First-principles data

3-atom Pd nanocluster on a single-layer 1T-PtSe2 nanosheet by r²SCAN+rVV10 (remark: this method missed its lab check; reactions weren't searched for, so a lower one may exist) -> energy difference E(surface bonds broken) − E(lowest intact form) -1.14 eV
Re_2 cluster on the clean GaN(10-10) surface by r²SCAN+rVV10 (remark: this method missed its lab check; reactions weren't searched for, so a lower one may exist) -> energy difference E(surface bonds broken) − E(lowest intact form) -0.06 eV
Nb_2 cluster on low-cristobalite SiO2(101) with 4.9 single silanol groups per square nanometre by r²SCAN+rVV10 (remark: this method missed its lab check; reactions weren't searched for, so a lower one may exist) -> energy difference E(surface bonds broken) − E(lowest intact form) -2.04 eV
a 3-atom Pd cluster on monolayer MoTe2 by r²SCAN+rVV10 (remark: this method missed its lab check; reactions weren't searched for, so a lower one may exist) -> energy difference E(surface bonds broken) − E(lowest intact form) -0.50 eV
6-atom Nb cluster on β-Si3N4(10-10) with 4.5 NH2 and 4.5 NH per nm² by r²SCAN+rVV10 (remark: this method missed its lab check; reactions weren't searched for, so a lower one may exist) -> energy difference E(surface bonds broken) − E(lowest intact form) -1.32 eV
Ni_3 cluster on the clean RuO2(110) surface by PBEsol (remark: the slab's magnetism may be an artefact; the same calculation in r2SCAN+rVV10 missed its lab check; reactions weren't searched for, so a lower one may exist) -> energy difference E(surface bonds broken) − E(lowest intact form) -0.36 eV
4-atom Mo cluster on TiN(111) terminated by a complete NH layer at the positions of the next N layer by r²SCAN+rVV10 (remark: an idealized termination; this method missed its lab check; reactions weren't searched for, so a lower one may exist) -> energy difference E(surface bonds broken) − E(lowest intact form) -3.90 eV